With AM05, we obtain for a neutral $\mathrm{Sc_{Mg}}$ center in MgScPd$_{6}$ (P4/mmm, #123) (32-atom cell, μ$_{i}$ = μ$_{i}$(pure element)) (remark: doubtful: it includes the strain energy of another functional's geometry) an E$_{form}$ of -1.7 eV.
Calculations on the (11-20) face of Fe$_{2}$Co$_{2}$PtNi (P-3m1, #164) (8.1 Å thick layer) with LDA yield a D(E) averaged from about 0.2 eV below to about 0.2 eV above E$_{F}$ of 1.040 states/eV per atom, a spin polarization near the Fermi level of -60.42 % and a largest on-site spin moment of 2.957 μB.
Calculations on the (0 1 0) face of In$_{3}$Ga$_{2}$P$_{2}$As$_{3}$ (Cm, #8) (6.2 Å thick layer) with r²SCAN yield a computed energy band gap of 0.7 eV.
With optB88-vdW, we obtain for orthorhombic ordered Sn0.5Ge0.5Sc2Te4 (C222) a V/N of 31 A^3/atom.